We ran DFT (PBEsol) on Sn incorporated on the Ga sublattice (Sn_{Ga}) in hexagonal LaCu2Ga3 (space group P6/mmm, no. 191) (1-in-18 replacement) and found that its substitution energy is 0.5 eV. We ran BEEF-vdW on In incorporated on the Hg sublattice (In_{Hg}) in tetragonal HgZnO2 (space group I-42d, no. 122) (1-in-8 replacement) and found that its substitution energy is -2.9 eV. When As incorporated on the Ge sublattice (As_{Ge}) in trigonal HfTi9Ge6 (space group P312, no. 149) (1-in-12 replacement) is calculated with PET-OMAD-S (machine-learned potential), the substitution energy is -0.6 eV. When Mg substituting for Cu in CuHg2GaTe4 (space group I-4) (1 in 5) is calculated with HSE06 hybrid DFT (remark: doubtful: it includes the strain energy of another functional's geometry), the substitution energy is -0.6 eV.